Q: What does ωB97M-V without VV10//ωB97X-D3(BJ) give for gaseous TiCpCl2 (name: dichloro(cyclopentadienyl)titanium) (remark: not checked against measurements)?
A: The α_iso (static, electronic) is 16.6 Å^3.

Task: estimate the ωB97M-V without VV10//ωB97X-D3(BJ) result for gaseous [ZnCl2]2 (name: zinc dichloride dimer) (remark: not checked against measurements).
Answer: α_iso (static, electronic) 15.0 Å^3